{"formula": "Sc2GaN3", "sg": "Immm, orthorhombic", "xc": "DFT-PBEsol", "lowest zone-center optical phonon frequency (negative if imaginary) [cm⁻¹]": 93.79}